DFT results

| formula | space group | case | theory | remark | result | expt. |
|---|---|---|---|---|---|---|
| Sr2ZrHfO6 | Amm2 | started as Cm | GGA-PBEsol | - | energy relative to the Amm2 phase 0.00 meV per atom | - |
| B2NP | R3m, No. 160 | biaxial ε∥ = -0.8%, (11-20) plane | GGA-PBEsol | without LO-TO splitting | maximum zone-center phonon frequency (no LO-TO splitting) 1006 cm⁻¹ | - |
| Fe | Fm-3m, No. 225 | - | WC | doubtful | magnetization M 0.00 μ_B/atom | Fe (bcc α): saturation moment per atom 2.2 μB |
| SrIr2 | Fd-3m, No. 227 | - | GGA-PBEsol | - | cell length a 7.648 Å; density 14.02 g/cc; mean NN distance 2.859 Å; minimum first-shell coordination distance d_min of Sr 3.171 Å; d_max from Sr to its first coordination shell 3.312 Å | a = 7.7 Å (C15) |